HSE06 run on RhAsS in #198, (110)-oriented surface, 4.1 Å thin film finished: ionisation energy = 5.5 eV
HSE06 run on CoCuAl4 in #156, neutral Co vacancy (V_{Co}), periodic cell with 24 atoms finished: mean density of states in a window of roughly ±0.4 eV centred on EF = 0.289 states/eV per atom, spin polarisation near the Fermi level = -7.28 %, total magnetic moment per cell = 2.603 μB, largest local magnetic moment (spin contribution) = 1.029 μB